Simulation summary

AsCl3 (R-3) (at 1 GPa) was studied in rSCAN, where its computed minimum direct band gap equals 3.921 eV.